Calculated properties

r2SCAN on HSE06 geometries run on anatase TiO2 (space group I41/amd), vacancy of Ti, charge -1, spin 1/2, about Cs symmetry, nucleus: Ti with 6 O at 1.80 to 2.23 Å, 3.18 Å from the atom with the most spin (remark: this charge is never the stable one; the state is in doubt; in a test radical the isotropic part was over 25% off the all-electron value) finished: ⁴⁷Ti isotropic hyperfine coupling constant = 1.63 MHz, ⁴⁷Ti anisotropic hyperfine coupling b (A∥ = a + 2b) = -0.05 MHz